[Hf(C$_8$H$_4$O$_4$)(OH)$_2$(H$_2$O)$_3$] in water (distorted pentagonal bipyramidal, singlet, ligand bound by 2 carboxyl O; ligand, in any protonation state: phthalate) was studied in ωB97M-V/SMD//B3LYP-D4 with no outer waters, where its Hf charge in Knizia's intrinsic atomic orbital scheme equals 1.72 e, its intrinsic atomic orbital charge on the phthalate ligand equals -1.26 e, its average net charge per water ligand from IAO population analysis equals 0.17 e, its average IAO charge per hydroxide ligand equals -0.48 e and its partial charge on the most positive H atom from intrinsic atomic orbital analysis equals 0.437 e.